1. ordered TaTe$_{1.25}$Se$_{0.75}$ (space group Cm): optB86b-vdW (remark: doubtful: it includes the strain energy of another functional's geometry) energy relative to the composition-weighted average of TaSe$_{2}$ and TaTe$_{2}$ in their P$\bar{3}$m1 forms 7.155 meV atom⁻¹